Computed values

* C<sub>16</sub>H<sub>12</sub>N<sub>8</sub>Zn in C2/c: r²SCAN+rVV10 density of states effective mass for electrons 15 m_e, effective density of states for electrons at room temperature 1.5e+21 cm⁻³, energy offset of the second conduction band from the first 0.00 eV, effective hole mass 16 m_e, density of states effective mass of holes 14 m_e, effective density of states in the valence band at room temperature 1.3e+21 cm⁻³